Calculated properties

Calculations on the aqueous cleavage of the Si-H bond of SiF3-H by HF with H3O⁺ (3 further explicit waters, etchant at 1 mol/L, its parts already together, associative path) with DLPNO-CCSD(T)/CBS//B3LYP-D4 plus ωB97M-V/SMD solvation (remark: this method missed its lab check; the change with temperature is unreliable) yield a log10 of the reaction rate per bond in 1/s from the Eyring equation at 80 °C with the preassociated etchant complex at 1 M of -0.7.
With PBE0-D3(BJ)/SMD//B3LYP-D4, we obtain for the splitting of the silicon–chlorine bond of SiH(SiH3)2–Cl (a cluster mimicking silicon etched with a halogen) by HF2⁻ in water (3 additional explicit H₂O, etchant at 1 mol L⁻¹, associative reaction path) (remark: this method missed its lab check; the change with temperature is unreliable; rough, as its top isn't a saddle) a log10 of the reaction rate per bond in 1/s from the Eyring equation at 80 °C with 1 M etchant of 6.7.
With r2SCAN-D4/SMD//B3LYP-D4, we obtain for Si–N bond cleavage by aqueous HF2⁻ in the silicon nitride cluster model SiF3-NHSiH3 (2 additional explicit H₂O, etchant at 1 mol L⁻¹, associative reaction path) (remark: this method missed its lab check; the change with temperature is unreliable; a deeper minimum may come first, from which it would be higher; ωB97M-V's Si-N barriers are far below those from measured etch rates) a log10 of the reaction rate per bond in 1/s from the Eyring equation at 80 °C with 1 M etchant of 8.4.
With LC-ωPBE-D3(BJ)/SMD//B3LYP-D4, we obtain for the breaking of the silicon-silicon bond in Si(SiH3)(OH)2-SiH3 (a molecular model of silicon) by the HF2⁻ ion in water (1 extra explicit H2O, etchant concentration 1 mol/L, stepwise via adduct) (remark: this method missed its lab check; the change with temperature is unreliable; with so few waters the barrier may be far off) a log10 of the reaction rate per bond in 1/s from the Eyring equation at 80 °C with 1 M etchant of 0.1.